Simulation summary

DFT-r2SCAN predicts that the 193Ir Mössbauer spectrum of MgIr4B3 (Pmmm) has an average Mössbauer isomer shift (IS) referenced to iridium metal of -0.33 mm/s. DFT-r2SCAN predicts that V2IrN (R3m) has a bulk elastic modulus of 305 GPa. DFT-r2SCAN gives Hf3CoNi2 (P4/mmm) a 5d orbital population per Hf atom (occupied states) of 3.2, a centroid of the occupied Hf 5d PDOS (EF = 0) of -2.72 eV, a 3d orbital population per Co atom (occupied states) of 7.8, a centroid of the occupied Co 3d PDOS (EF = 0) of -2.56 eV, a 3d orbital population per Ni atom (occupied states) of 8.8 and a centroid of the occupied Ni 3d PDOS (EF = 0) of -2.37 eV. DFT-r2SCAN predicts that MgZnTi2O6 (R3) has a me* in the ab plane of 3.0 m0 and an electron effective mass along c of 10 m0. DFT-r2SCAN predicts that Y₅Ni₂Ga (#140) has a log-log slope of magnetic moment versus volume of 2.05 and a bulk modulus of 61.8 GPa. DFT-r2SCAN predicts that Ho5Si3C (P63/mcm) has a Fermi-level density of states of 0.70 per eV per atom. DFT-r2SCAN predicts that YRuRh2Ga4 (R-3m) has a bare Drude plasma energy of 3.93 eV, a smallest eigenvalue of the unscreened plasma frequency tensor of 2.00 eV, a lowest plasmon energy ħω_pl of 17.59 eV, a −ε′/ε″ (633 nm) of 0.03, an absorptance averaged over the solar spectrum in the opaque limit of 46 % and a visible transmittance T_vis at a film thickness of 10 nm of 27 %. DFT-r2SCAN predicts that SrIn₂Al₂ (#139) has a shear modulus μ of 24.8 GPa, a Young's modulus E of 63.9 GPa, a Poisson's ratio ν of 0.29, a crystal density of 4.84 g/cm³, a bulk modulus of 49.5 GPa and a universal anisotropy of 0.70. DFT-r2SCAN gives Co₂CrGe (#123) a spontaneous magnetization of 1.01 T and a DOS spin polarization at EF of 95 %. DFT-r2SCAN gives Fr₄OsO₆ (#167) a principal component of the electric field gradient at the oxygen site of 2.57 ×10²¹ V/m², an electric field gradient asymmetry η at the oxygen nucleus of 0.06, a size of the O NMR quadrupolar coupling CQ of 1.59 MHz and a highest O NQR frequency of 0.478 MHz. DFT-r2SCAN gives La₂Y₃Co (#2) a net magnetic moment μ of 0.00 μB/atom. DFT-r2SCAN predicts that BaZn₂ (#74) has a principal component of the electric field gradient at the barium site of 3.64 ×10²¹ V/m², an electric field gradient asymmetry η at the barium nucleus of 0.07, a size of the Ba NMR quadrupolar coupling CQ of 20.8 MHz, a highest Ba NQR frequency of 10.4 MHz, a principal component of the electric field gradient at the zinc site of -2.38 ×10²¹ V/m² and an electric field gradient asymmetry η at the zinc nucleus of 0.65. DFT-r2SCAN predicts that Sc₄MgRhIr₂ (#166) has a stiffness coefficient c11 of 212 GPa, a stiffness coefficient c12 of 98.7 GPa, a stiffness coefficient c13 of 88.5 GPa, a stiffness coefficient c33 of 213 GPa, a stiffness coefficient c44 of 61.5 GPa and a stiffness coefficient c14 of -4.7 GPa. r²SCAN+rVV10 shifted to the HSE06 gap gives Rb₃ScS₃ (#12) a refractive index n (λ → ∞) of 1.86, an electronic part of the relative permittivity (εel) of 3.46, a RI at 589 nm of 1.93, an optical birefringence (λ → ∞) of 0.075, a Δn at 589 nm of 0.088 and a constringence of 18. r²SCAN+rVV10 predicts that C₁₄H₁₁N₃O₄ (#4) has an electron DOS effective mass of 5.0 m0, a conduction-band effective DOS at 300 K of 2.8e+20 cm⁻³, an energy separation to the next conduction band of 0.00 eV, a hole effective mass mp* of 2.8 m0, a mh* (DOS) of 6.8 m0 and a valence band effective density of states Nv at 300 K of 4.5e+20 cm⁻³. r²SCAN+rVV10 predicts that K₂P₃ (#69) has an electron band mass of 0.63 m0.